## R-3m Sb2Te3(0001) on P-3m1 MgCl2(0001)
r²SCAN+rVV10 results
interface separation energy: 0.182 J/m2
closest atomic contact across the interface: 3.73 angstrom
interfacial dipole shift: 0.0961 eV

## In0.125Al0.1875Ga0.6875As/In0.25Ga0.75As on GaAs(001)
HSE06 + SOC results
ΔE_c (In₀.₂₅Ga₀.₇₅As relative to In₀.₁₂₅Al₀.₁₈₇₅Ga₀.₆₈₇₅As): -0.280 eV
ΔE_v (In₀.₁₂₅Al₀.₁₈₇₅Ga₀.₆₈₇₅As relative to In₀.₂₅Ga₀.₇₅As): -0.154 eV
calculated energy gap of In₀.₁₂₅Al₀.₁₈₇₅Ga₀.₆₈₇₅As: 1.38 eV
calculated energy gap of In₀.₂₅Ga₀.₇₅As: 0.950 eV

## rhombohedral KLuS₂(101̄4)/hexagonal MoSe₂(0001) stack, coincidence cell 2
r²SCAN+rVV10 results
interface separation energy: 0.334 J/m2
closest atomic contact across the interface: 3.44 angstrom
interfacial dipole shift: -0.249 eV

## ZnS–AlP heterointerface, pseudomorphic on ZnS(110)
HSE06 + SOC results
remark: this method failed a lab check: barrier for electrons
ΔE_c (AlP relative to ZnS): -0.581 eV

## cubic AlAs(100)/cubic GaAs(100) stack, coincidence cell 2
r²SCAN+rVV10 results
closest atomic contact across the interface: 2.44 angstrom
interfacial dipole shift: 0.0666 eV

## Fm-3m Ag(100) on P-43m Cu3NbSe4(100)
r²SCAN+rVV10 with HSE06 band edges results
remark: this method failed a lab check: a barrier's change between two metals on one substrate
Schottky barrier to the conduction band: 0.658 eV
Schottky barrier to the valence band: 1.49 eV

## cubic YSe(100)/tetragonal NdSF(001) stack
r²SCAN+rVV10 results
closest atomic contact across the interface: 2.76 angstrom
interfacial dipole shift: -1.47 eV

## trigonal PtSe₂(0001)/orthorhombic YScO₃(110) interface
r²SCAN+rVV10 with HSE06 band edges results
remark: this method failed a lab check: a barrier's change between two metals on one substrate
Schottky barrier to the conduction band: 5.01 eV
Schottky barrier to the valence band: 1.29 eV

## Fm-3m ErAs(100) on Fm-3m ScAs(100)
r²SCAN+rVV10 results
interface separation energy: 0.783 J/m2
closest atomic contact across the interface: 2.80 angstrom
ΔΦ (ErAs relative to ScAs): -0.244 eV

## cubic Cu(100)/tetragonal HfGeO₄(001) interface
r²SCAN+rVV10 with HSE06 band edges results
remark: this method failed a lab check: a barrier's change between two metals on one substrate
Schottky barrier to the conduction band: 1.46 eV
Schottky barrier to the valence band: 4.78 eV

## Ge/Si on Si0.75Ge0.25(110)
HSE06 + SOC results
ΔE_c (Si relative to Ge): -0.338 eV
ΔE_v (Ge relative to Si): 0.958 eV
calculated energy gap of Ge: 0.432 eV
calculated energy gap of Si: 1.05 eV
expt.: the interface of Ge with Si: valence band offset 0.17 eV (in size, disordered overlayer deposited at room temperature, same for both growth sequences); the interface of Si with Ge: conduction band offset 0.23 eV (in size, 298 K, n-Ge on p-Si heterojunction, capacitance-voltage)

## ZrO₂(101) (tetragonal zirconia type)–Zn(0001) interface
r²SCAN+rVV10 results
remark: this method failed a lab check: a work of adhesion's change between two substrates
work of interfacial separation per unit area: 0.600 J/m2
metal–substrate work of adhesion W_a (not exceeding 2σ_metal): 0.599 J/m2
contact angle (CA): 87.8 deg